DFT results

We ran RPBE on diffusion of the pair of substitutional Cu and a vacancy on Al sites along the Σ5 (310)[001] symmetric tilt grain boundary in CsCl-type IrAl (remark: not checked against measurements) and found that its segregation energy of the defect from the IrAl lattice interior (negative = trapped at the boundary) is 0.49 eV.